DFT results

crystal, space group, functional, result
Sr2Rh3PdSb4, P-4m2, r²SCAN, states at Fermi level with spin-orbit coupling 0.51 per eV per atom
tetragonal V2Pd9Au, "P4/mmm, no. 123", r²SCAN, calculated band gap 0.0 eV
GdPuBr6, C2, r2SCAN+rVV10, magnetisation 0.081 T
hexagonal Sc4GaSnN2, "P-6m2, no. 187", r²SCAN, field gradient Vzz (Ga) -18.5 ×10²¹ V/m²; field gradient's asymmetry (Ga) 0.00; quadrupole coupling size (Ga) 76.6 MHz; highest NQR line (Ga) 38.3 MHz; field gradient Vzz (Sn) -32.8 ×10²¹ V/m²; field gradient's asymmetry (Sn) 0.00
orthorhombic Pd4Ge, "Cmmm, no. 65", r²SCAN, volume 16 Å³ per atom
C4H16I4N2O2Pb, P21/c, r2SCAN+rVV10, elastic constant (C44) 7.8 GPa; elastic constant (C55) 6.1 GPa; elastic constant (C66) 6.4 GPa; elastic constant (C15) -0.1 GPa; elastic constant (C25) -0.3 GPa; elastic constant (C35) 1.6 GPa
monoclinic RbCu2ICl2, "P21/m, no. 11", r2SCAN+rVV10, hole mass (at 2° from c) 3.4 m_e; hole mass (along b) 5.8 m_e
monoclinic Ba6P2O, "P21/c, no. 14", HSE, calculated band gap 0.0 eV